Computed values

VMo3S7Se (Cm), -1% uniaxial strain along [001] | rVV10 | volume per atom: 18.5 Å^3/atom
Ti3Nb2VGeSi2 (Amm2) | r2SCAN | volume per atom: 15.7 Å^3/atom